{"formula": "film of half-Heusler VFeSb(100) on tetragonal ZrO2(001)", "xc": "r²SCAN+rVV10", "work of interfacial separation [J m-2]": 1.26, "d_min (film–substrate) [Å]": 1.84, "interface dipole barrier [eV]": -0.596}